Ba2IrPtSi2 [P2_1, No. 4] by r2SCAN meta-GGA => surface energy γ of the lowest-energy face in its most stable termination 0.33 J/m^2
Na3O5W [P2_1/c, No. 14] by r2SCAN+U => crystallographic density Dx 4.03 g/cm3, energy relative to competing phases 137 meV atom⁻¹